When Ca3Cd (space group Pm-3m) is calculated with HISS, the calculated band gap is 0.00 eV. When La₂PdNiSb₂ (space group P-6m2) is calculated with PBEsol, the lowest q = 0 optical phonon frequency ν_opt (minus sign if imaginary) is -49.31 1/cm.